compound, method, remark, result
melt-quenched amorphous silicon boron sodium oxide (Si0.41B0.34Na0.25O1.455), r2SCAN+rVV10, a learned potential made the glass, material density 2.269 g/cc; Young's modulus E 46.4 GPa; ⟨CN_cation⟩ 4.04; average distance between bonded atoms 1.816 Å; formation energy per atom -2.70 eV/atom
melt-quenched amorphous Ti-Pb-Nb-O (cation ratio Ti:Pb:Nb = 85:8:7), r2SCAN+rVV10, a learned potential made the glass, material density 4.557 g/cc; Young's modulus E 101 GPa; ⟨CN_cation⟩ 5.80; average distance between bonded atoms 2.014 Å; formation energy per atom -3.16 eV/atom
melt-quenched amorphous niobium hafnium lanthanum titanium oxide (Nb0.4Hf0.3La0.2Ti0.1O2.1), r2SCAN+rVV10, a learned potential made the glass, material density 6.217 g/cc; Young's modulus E 96.2 GPa; ⟨CN_cation⟩ 6.28; average distance between bonded atoms 2.141 Å; formation energy per atom -3.35 eV/atom
amorphous Ge50Pb50 oxide, r2SCAN+rVV10, a learned potential made the glass, material density 6.561 g/cc; Young's modulus E 41.5 GPa; ⟨CN_cation⟩ 4.75; average distance between bonded atoms 2.176 Å; formation energy per atom -1.60 eV/atom
melt-quenched amorphous Si-Al-O (cation ratio Si:Al = 95:5), r2SCAN+rVV10, a learned potential made the glass, material density 2.244 g/cc; Young's modulus E 71.7 GPa; ⟨CN_cation⟩ 4.01; average distance between bonded atoms 1.626 Å; formation energy per atom -2.97 eV/atom
melt-quenched amorphous Si21.9Al14.1Ca5.4O35.2N23.4, r2SCAN+rVV10, a learned potential made the glass, material density 2.869 g/cc; Young's modulus E 137 GPa; ⟨CN_cation⟩ 4.33; average distance between bonded atoms 1.871 Å; formation energy per atom -2.30 eV/atom
amorphous Ge15Te61S24, r2SCAN+rVV10, a learned potential made the glass, material density 4.832 g/cc; Young's modulus E 19.4 GPa; mean coordination 2.41; average distance between bonded atoms 2.569 Å; formation energy per atom -0.0258 eV/atom
"melt-quenched amorphous Te-Ge (15 at.% Ge, balance Te)", a learned potential, -, mass density ρ_m 5.490 g/cc; total atomic number density 27.70 atoms/nm³; mean coordination number ⟨r⟩ 2.553
amorphous Si57Al30Y13 oxynitride with 30% N, r2SCAN+rVV10, a learned potential made the glass, material density 3.111 g/cc; Young's modulus E 129 GPa; ⟨CN_cation⟩ 4.36; average distance between bonded atoms 1.840 Å; formation energy per atom -2.52 eV/atom
amorphous Si68B32 oxide, r2SCAN+rVV10, a learned potential made the glass, material density 2.133 g/cc; Young's modulus E 51.3 GPa; ⟨CN_cation⟩ 3.67; average distance between bonded atoms 1.554 Å; formation energy per atom -2.84 eV/atom
melt-quenched amorphous IZO (Zn:In = 70:30), r2SCAN+rVV10, a learned potential made the glass, material density 6.028 g/cc; Young's modulus E 93.5 GPa; ⟨CN_cation⟩ 4.54; average distance between bonded atoms 2.047 Å; formation energy per atom -1.60 eV/atom
"melt-quenched amorphous Se-S-Ge (28 at.% S and 17 at.% Ge, balance Se)", r2SCAN+rVV10, a learned potential made the glass, material density 3.589 g/cc; Young's modulus E 11.1 GPa; mean coordination 2.34; average distance between bonded atoms 2.302 Å; formation energy per atom -0.0777 eV/atom
amorphous Sb45Si20Te30Se5, r2SCAN+rVV10, a learned potential made the glass, material density 5.266 g/cc; Young's modulus E 27.0 GPa; mean coordination 2.91; average distance between bonded atoms 2.713 Å; formation energy per atom 0.0565 eV/atom
"melt-quenched amorphous Se-Sb-S (20 at.% Sb and 6 at.% S, balance Se)", r2SCAN+rVV10, a learned potential made the glass, material density 4.638 g/cc; Young's modulus E 15.9 GPa; average distance between bonded atoms 2.506 Å; formation energy per atom -0.0284 eV/atom
amorphous Si75La25 oxynitride with 25% N, r2SCAN+rVV10, a learned potential made the glass, material density 3.757 g/cc; Young's modulus E 94.6 GPa; ⟨CN_cation⟩ 4.76; average distance between bonded atoms 1.995 Å; formation energy per atom -2.67 eV/atom
amorphous Sn62Ge30In8 oxide, r2SCAN+rVV10, a learned potential made the glass, material density 5.973 g/cc; Young's modulus E 115 GPa; ⟨CN_cation⟩ 5.52; average distance between bonded atoms 2.010 Å; formation energy per atom -1.72 eV/atom
"melt-quenched amorphous Te-Ge-Sb (21 at.% Ge and 13 at.% Sb, balance Te)", r2SCAN+rVV10, a learned potential made the glass, material density 5.572 g/cc; Young's modulus E 20.9 GPa; mean coordination 2.67; average distance between bonded atoms 2.758 Å; formation energy per atom 0.0406 eV/atom
"melt-quenched amorphous Se-S-Si (28.7 at.% S and 18 at.% Si, balance Se)", a learned potential, -, mass density ρ_m 2.932 g/cc; total atomic number density 31.34 atoms/nm³; mean coordination number ⟨r⟩ 2.363
melt-quenched amorphous Si33Mg3.7O50.7N12.7, r2SCAN+rVV10, a learned potential made the glass, material density 2.513 g/cc; Young's modulus E 99.2 GPa; ⟨CN_cation⟩ 4.05; average distance between bonded atoms 1.701 Å; formation energy per atom -2.51 eV/atom
"a-SiAlBYOxNy (Si:Al:B:Y = 63:22:10:5, O:N = 37:63)", r2SCAN+rVV10, a learned potential made the glass, material density 3.017 g/cc; Young's modulus E 172 GPa; ⟨CN_cation⟩ 4.08; average distance between bonded atoms 1.778 Å; formation energy per atom -1.79 eV/atom
amorphous Fe76Co14B10, r²SCAN, a learned potential made the glass, material density 7.664 g/cc; mean coordination 12.5; average distance between bonded atoms 2.522 Å; formation energy per atom 0.0593 eV/atom
melt-quenched amorphous zinc indium tungsten oxide (Zn0.54In0.26W0.2O1.53), r2SCAN+rVV10, a learned potential made the glass, material density 6.363 g/cc; Young's modulus E 76.0 GPa; ⟨CN_cation⟩ 4.90; average distance between bonded atoms 2.009 Å; formation energy per atom -1.83 eV/atom
"melt-quenched amorphous Sb-As-Te-S (20 at.% As, 18 at.% Te and 12 at.% S, balance Sb)", r2SCAN+rVV10, a learned potential made the glass, material density 5.630 g/cc; Young's modulus E 29.3 GPa; mean coordination 2.84; average distance between bonded atoms 2.748 Å; formation energy per atom 0.0341 eV/atom
melt-quenched amorphous Si35.1B6.7O14N44.2, r2SCAN+rVV10, a learned potential made the glass, material density 2.757 g/cc; Young's modulus E 185 GPa; ⟨CN_cation⟩ 3.81; average distance between bonded atoms 1.685 Å; formation energy per atom -1.40 eV/atom